Computed values

formula & symmetry & system & functional & remark & result \\
\hline
a-Si$_3$N$_4$ (4.3 F nm⁻², 4.3 NH nm⁻²) & - & etch step (*N)3SiF + CF4(g) → (*N)2SiF2 + *N(CF3) (CF4 breaking the Si-N back bond), at the Si that starts bonded to F at 1.58, N at 1.73, N at 1.77 and N at 1.80 Å, whose 1.73 Å bond breaks, 1.16 nm² cell & r²SCAN+rVV10 & not checked against measurements; one patch of a glass that a learned potential made; one site of one small amorphous model; the surface is metastable, as it has a lower form & E$_{ads}$ of the reactant (negative if bound) -0.31 eV; ΔE$_{rxn}$ (separated reactants → product, best site found) -0.99 eV \\
amorphous multicomponent oxide with In, Ga and Zn cations in a mole ratio of 2:1:2 & - & O atom (bonded to 3 In and 1 Zn; 3.77 Å from the defect) at interstitial H (charge +1; as a hydroxyl; nearest metals Zn at 2.5 Å, Zn at 2.6 Å, In at 2.8 Å, In at 2.8 Å and In at 3.2 Å) & HSE06 on r²SCAN geometries & such values missed their lab check; a learned potential made the glass; includes a lasting rearrangement of the glass & ¹⁷O NMR quadrupolar coupling parameter C_Q -2.98 MHz \\
alpha-Al2O3 & R-3c & Hf on Al's site next to Zr on Al's site, charge +1, spin 1/2, about C3 symmetry, nucleus: O with 2 Al at 1.86 to 1.87 Å, 1 Hf at 2.13 Å and 1 Zr at 2.18 Å, 2.18 Å from the atom with the most spin, mean of 3 alike & r²SCAN on HSE06 geometries & in a test radical the isotropic part was over 25% off the all-electron value & a$_{iso}$(¹⁷O) -12.9 MHz; anisotropic ¹⁷O hyperfine coupling constant b (A∥ = a + 2b) -5.54 MHz \\
low quartz (silica) & - & complex formed by Ge substituting for Si and the H interstitial, net spin 0 μB at charge +1 and 1 μB at charge 0 & HISS & it has rearranged away from the named sites; one charge is never the lowest (negative U); this method missed its lab check & transition level ε(+/0) measured from the VBM 5.80 eV; transition level ε(+/0) measured down from the CBM 3.17 eV \\
Al2SbAs & P-4m2 & W on Al's site, an ordered alloy, with the pure elements as reservoirs & r²SCAN+rVV10 with HSE06 band edges & not checked against measurements & defect formation energy E^f for a mid-gap Fermi level 3.81 eV; thermodynamically stable charge state at E$_F$ = E$_{VBM}$ + E$_g$/2 1 e \\
isolated Co adatom on one Rh layer pseudomorphic with Ir(111) & - & - & DFT-PBEsol & the same calculation in r2SCAN+rVV10 missed its lab check on metal adatoms; the added element's arrangement is assumed & E$_b$ of the adatom relative to the free atom (negative = bound) -4.365 eV \\
amorphous multicomponent oxide with In, Ga and Zn cations in a mole ratio of 1:3:6 & - & O atom (bonded to 1 Ga and 3 Zn; 2.65 Å from the defect) at an O vacancy holding one H (charge -1; as H on metal; the missing O was bonded to 2 Ga and 1 Zn; nearest metals Ga at 1.7 Å, Zn at 1.9 Å, Ga at 2.5 Å, Zn at 3.2 Å and Ga at 3.3 Å) & LAK on r²SCAN geometries & such values missed their lab check; a learned potential made the glass; it may ionize in a larger cell; metals trap two of the electrons, and in HSE06 such forms are almost never as stable as charge +1 & ¹⁷O NMR quadrupolar coupling parameter C_Q 3.08 MHz \\
free-standing (-101) slab of monoclinic (P21/c) HfO$_2$ with 8 cation layers & - & with 3 NH3 taken up on each face per 35 Å² cell & r²SCAN+rVV10 & not checked against measurements & average net atomic charge (Bader) of surface oxygen with 3 cation neighbors -1.31 e; mean cation–OH bond distance for 1-fold coordinated OH at the surface 2.04 angstrom; average Bader charge of surface OH bonded to 1 cation -0.71 e \\
AlAs (F-43m) with Cd on 6.25% of the Al sites (1.4×10²¹ cm⁻³) & - & periodic array of neutral dopants, at the undoped r2SCAN lattice, no spin-orbit coupling & LAK on r²SCAN geometries & not checked against measurements & shift of the lowest VBM sublevel (doped − undoped) -0.524 eV; spectral weight in the lowest-energy level arising from valence band edge splitting 17 %; doping shift ΔE$_v$ of the second-lowest-energy component of the split VB edge 0.231 eV; spectral weight w of the second-lowest-lying state split from the VB edge 80 % \\
normal spinel magnesium aluminate & - & Gd substituting for Mg & DD-RSH-CAM & a lower state may be missing; a further charge may be stable; this method missed its lab check & minimum stable charge state -1 e \\
the second intermediate in the aqueous cleavage of the Mo-N bond of MoO2(OH)-NHMoO2OH (a cluster model of the oxidised surface of a nitride of Mo) by H3PO4 & - & 3 further explicit waters, etchant at 1 mol/L, a path on which the metal first binds the new group; at this point: with the bond whole and a new group other than water on the metal & B3LYP-D4/C-PCM & - & Mo–N distance to the leaving group 2.192 angstrom \\
Tl-doped Si$_3$Ge (P-4m2, 1.5×10²¹ cm⁻³, 4.17% of Si sites substituted) & - & ordered alloy, periodic array of neutral dopants, site beside 2 Si and 2 Ge, at the undoped r2SCAN lattice, site symmetry mm2, no spin-orbit coupling & DFT-r2SCAN & the same calculation in HSE06 missed its lab check; another form is close in energy, and other methods may prefer it & theoretical band-gap change ΔE$_g$ for jellium hole doping of the pure host to the same carrier concentration 0.032 eV; m*$_h$,opt of the undoped host at matched carrier density with jellium compensation 0.376 m0; unscreened plasma frequency ħω_p (undoped host, same hole density, compensating jellium) 2.35 eV \\
free-standing (001) slab of monoclinic (P21/c) ZrO$_2$ with 6 cation layers & - & 2×1 cell, bare, doped with 1 Nb for Zr and 1 N for O per 54 Å² cell, dopants in the middle layers & r²SCAN+rVV10 & not checked against measurements & E$_{sol}$, Nb from monoclinic NbON, monoclinic ZrO$_2$ given off 0.544 eV per Nb; magnitude of the doping-induced change in the vacuum-level step 0.17 eV \\
amorphous In-Zn oxide (In:Zn = 2:1) & - & O atom (bonded to 4 In; 3.16 Å from the defect) at interstitial H (charge -1; as a hydroxyl; nearest metals Zn at 2.4 Å, Zn at 2.6 Å, In at 2.7 Å, In at 2.8 Å and In at 2.8 Å) & DFT-r2SCAN & such values missed their lab check; a learned potential made the glass; it may ionize in a larger cell; metals trap two of the electrons, and in HSE06 such forms are almost never as stable as charge +1 & ¹⁷O NMR quadrupolar coupling parameter C_Q -2.43 MHz; EFG asymmetry parameter η 0.35 \\
ordered Hf$_{0.5}$Zr$_{0.5}$O$_2$ & Pc, #7 & complex formed by Al substituting for Hf and Ta substituting for Hf, polar orthorhombic phase, Hf and Zr in alternate (001) planes, charge +1, spin 1/2, about C1 symmetry, nucleus: Hf with 7 O at 2.02 to 2.47 Å, 2.47 Å from the atom with the most spin & DFT-HSE06 & the isotropic part lacks core polarization & ¹⁷⁷Hf HFC principal value A$_{ii}$ (lowest in magnitude) -8.60 MHz; ¹⁷⁷Hf A-tensor eigenvalue of intermediate magnitude -9.25 MHz; hafnium-177 hyperfine interaction tensor eigenvalue farthest from zero -9.52 MHz \\
GaN (gallium nitride) & - & complex formed by As substituting for N and Be substituting for Ga, charge +1, Cs symmetry & HSE06 at r²SCAN's lattice & the structure may be metastable in r2SCAN; the structure changed as it relaxed & average distance between the defect Be atom and 3 neighboring N atoms 1.697 angstrom \\